{"compound": "Ag1 Al5 Nb1 W2", "space_group": "#5", "system": "-0.5% biaxial strain in the (100) plane", "method": "MACE-MPA-0 (machine-learned potential)", "volume [Å³/atom]": 15.9}